Simulation summary

At the r2SCAN ΔSCF on HSE06 geometries level, a Si atom (bonded to 3 O at 1.61 to 1.65 Å and 1 Si at 2.49 Å; 1.2 Å from the defect's centre; 5.6 Å into the amorphous SiO2 from the interface) at an O vacancy (charge 0; 5.2 Å into the amorphous SiO2 from the interface) in a stack of (001)Si/SiO$_2$ structure (model no. 2) (remark: atoms' shifts narrowly missed their lab check; one small model of the interface; the frozen core made Si's shifts 12% too large in test molecules; includes this model's interface dipole) shows a core-level Si 2p binding-energy shift (relative to the mean line inside the Si without the defect) of 3.68 eV.